DFT results

Crystal & Symmetry & System & Method & Remark & Bulk resistivity at room temperature [μΩ·cm] \\
\hline
ZrP & R3m & - & DFT-PBEsol & doubtful & 31.4 \\
LaPd$_{2}$Al & Pmmn, no. 59 & on the lattice of SrPd2Al & DFT-PBEsol & - & 34.8 \\
L13 Pt$_{3}$Cu & - & - & DFT (r2SCAN) & - & 6.1 \\
MgY$_{2}$ & P4/mmm, no. 123 & - & DFT-PBEsol & - & 92.0 \\